defect chalcopyrite zinc gallium selenide
functional: AFQMC on cohesion (with the RPA's size correction)
cohesive energy by AFQMC: 3.31 eV per atom
share of the cohesive energy that comes from correlation: 42 %